{"compound": "ScTe (11-20)", "space_group": "P63/mmc", "system": "film thickness 8.1 Å", "method": "HSE06", "density of states within about 0.4 eV of the Fermi level [states/eV per atom]": 0.659}
{"compound": "YRuP", "space_group": "P-62m", "system": "neutral H interstitial (H_i), 27-atom supercell", "method": "vdW-DF3-opt1", "density of states within about 0.4 eV of the Fermi level [states/eV per atom]": 0.365}
{"compound": "TiMn2Sb", "space_group": "Fm-3m", "system": "Pb on the Sb site (PbSb), 1 in every 8 substituted", "method": "SOGGA", "density of states within about 0.4 eV of the Fermi level [states/eV per atom]": 0.812, "spin polarisation near the Fermi level [%]": -55.30, "net spin moment of the cell [μB]": 8.554, "largest spin moment on one atom [μB]": 0.734}
{"compound": "MgPd2Cu", "space_group": "I4/mmm", "system": "Cd substituting for Pd (site 1 of 2), 1 in 16", "method": "HSE06", "density of states within about 0.4 eV of the Fermi level [states/eV per atom]": 0.213}